DFT results

compound, case, method, C–Si bond length of the newly formed bond in the product [angstrom], O–Si bond length of the newly formed bond in the product [angstrom]
"H-terminated Si(100)-(2×1), one H per surface dimer atom", "reaction Ru(acac)2(CO)2 → RuC12H14O6* (in which the surface's Si-Si bond parts; Ru(acac)2(CO)2 = bis(acetylacetonato)dicarbonylruthenium), slab cell with a surface area of 2.36 nm²", r2SCAN+rVV10, 1.93, 1.67